Calculated properties

According to r²SCAN on r²SCAN+rVV10 geometries, a C atom (in CH3; bonded to 3 H, and to Rh of the surface) of the adsorbed product of the step SiMe3* → SiMe2* + Me* (earlier: SiMe3(NMe2) dissociates at its bond to NMe2) on bare (111)-oriented rhodium surface (coverage 1.01 per nm²) (remark: the product may have lower forms) has a ground-state partial charge on C from Bader analysis of -0.19 e, a q_Bader(C) with the core hole (hole charge included) of -1.10 e and an increase in the adsorbate's Bader electron population with the core hole (an overestimate of the charge transfer) of 0.78.
At the PBEsol ΔSCF on r²SCAN+rVV10 geometries level, a Cl atom (bonded to Hf, and to Al of the surface; accepting an H bond from O; one of 2 alike) of intact adsorbed HfCl4 on hydroxylated α-Al2O3(1-102), with 4.1 terminal OH and 4.1 bridging OH per nm² (coverage 0.82 per nm²) (remark: not checked against measurements; a bond of the surface opens) shows a Cl 2p3/2 binding energy shift relative to Cl bonded to Hf in gas-phase HfCl4 of -2.49 eV.